FrKBrCl in P2/m, monoclinic was studied in DFT (r2SCAN) (remark: doubtful), where its orientationally averaged effective hole mass (harmonic average) equals 1.570 m_e.
Within DFT (PBEsol), PdNiCuAl in I-4m2, tetragonal is found to have an average volume per atom of 12.4 Å³/atom.
Within hybrid DFT (HSE06), rock-salt barium oxide in Fm-3m, cubic is found to have an average volume per atom of 21.2 Å³/atom.
Within DFT (PBEsol), In5AlP4As2 in P3m1, trigonal (remark: without LO-TO splitting) is found to have a highest-frequency Γ mode without LO–TO splitting of 421 cm^-1.